Simulation summary

According to r2SCAN+D3, amorphous Ge37Se39.1Te23.9 (remark: a learned potential made the glass) has an energy of formation per atom of -0.0869 eV atom⁻¹.
At the r2SCAN+rVV10 level, a-Zr$_{30.3}$Si$_{3}$O$_{66.7}$ (remark: a learned potential made the glass) shows a mass per unit volume of 5.163 g/cm³, an elastic modulus (E) of 132 GPa, an average cation coordination number of 6.20, an average distance between bonded atoms of 2.098 Å and a ΔE$_{form}$ of -3.59 eV atom⁻¹.
According to r2SCAN with HSE06's shift, a-Si$_{32.9}$B$_{4.9}$O$_{40.4}$N$_{21.8}$ (remark: a learned potential made the glass) has a calculated E$_{g}$ (Tauc) of 5.06 eV and a refractive index (633 nm) of 1.644.
According to r2SCAN with HSE06's shift, a-Hf$_{19.9}$Ta$_{8.5}$Al$_{4.2}$O$_{67.4}$ (remark: a learned potential made the glass) has a calculated E$_{g}$ (Tauc) of 4.86 eV and a refractive index (633 nm) of 2.098.
At the r2SCAN+rVV10 level, a-Zn$_{29.8}$Ge$_{6}$Al$_{4.8}$W$_{2.6}$O$_{56.8}$ (remark: a learned potential made the glass) shows a mass per unit volume of 5.285 g/cm³, an elastic modulus (E) of 86.3 GPa, an average cation coordination number of 4.30, an average distance between bonded atoms of 1.925 Å and a ΔE$_{form}$ of -1.87 eV atom⁻¹.
At the DFT (r2SCAN) level, a-Ta$_{18.3}$W$_{9}$O$_{72.7}$ (remark: a learned potential made the glass) shows a low-frequency dielectric constant of 17.3.
At the DFT (r2SCAN) level, a-Ti$_{15.3}$Hf$_{9}$Zr$_{9}$O$_{66.7}$ (remark: a learned potential made the glass) shows a low-frequency dielectric constant of 25.9.
At the DFT (r2SCAN) level, a-Hf$_{31.1}$Al$_{2.7}$O$_{66.2}$ (remark: a learned potential made the glass) shows a low-frequency dielectric constant of 19.1.